Calculated properties

Q: What does PET-OMat-S+D3(BJ) (machine-learned potential) give for CdSeTe₂Zn₂ in P3m1?
A: The ΔE_mix vs. P3m1 CdZn₂Se₃ and P3m1 CdZn₂Te₃ is 27.43 meV per atom.